Computed values

GGA-PBEsol run on orthorhombic Pb3CdSeTe3 (Pmmm) finished: lattice constant a = 4.405 angstrom, lattice parameter b = 6.273 angstrom, lattice parameter c = 8.775 angstrom, crystallographic density Dx = 8.189 g/cm3, nearest-neighbor distance averaged over all atoms = 3.052 angstrom, mean separation ⟨d⟩ between lead and its 6 closest neighbors = 3.145 angstrom
GGA-PBE run on rhombohedral SnSi6C7 (R3m), B_C defect (site 4 of 7), 4.76% B doping finished: lattice constant a = 3.172 angstrom, lattice parameter c = 54.95 angstrom, mean dopant–neighbour distance over the 4 closest atoms = 1.967 angstrom, ΔV_atom/V_atom = 1.012 %
PBE+D3(BJ) run on monoclinic In4Te2SeS (Pm) finished: lattice constant a = 7.152 angstrom, lattice parameter b = 4.133 angstrom, lattice parameter c = 8.709 angstrom, crystallographic density Dx = 5.535 g/cm3, nearest-neighbor distance averaged over all atoms = 2.704 angstrom, angle β between the conventional lattice vectors a and c = 105.8 °
r²SCAN run on cubic Pt3Cd (Pm-3m) finished: lattice constant a = 4.012 angstrom, crystallographic density Dx = 17.94 g/cm3, nearest-neighbor distance averaged over all atoms = 2.837 angstrom, minimum interatomic distance = 2.837 angstrom [measured: a = 3.977 Å (α', ordered Cu3Au type)]
r²SCAN run on rhombohedral NaLiTa2O6 (R3) finished: lattice constant a = 5.286 angstrom, lattice parameter c = 14.81 angstrom
GGA-PBEsol run on InGaS2 (Pmn21) finished: lattice constant a = 3.772 angstrom, lattice parameter c = 10.16 angstrom, crystallographic density Dx = 4.848 g/cm3, nearest-neighbor distance averaged over all atoms = 2.382 angstrom
GGA-PBE run on tetragonal Cu2AlGaSe4 (I-4) finished: lattice constant a = 5.660 angstrom, lattice parameter c = 11.21 angstrom
DFT-LDA run on rhombohedral SnSi4C5 (R3m), B_C defect (site 3 of 5), 1/20 substitution finished: lattice constant a = 3.160 angstrom, lattice parameter c = 39.22 angstrom, mean dopant–neighbour distance over the 3 closest atoms = 1.947 angstrom, ΔV_atom/V_atom = 0.600 %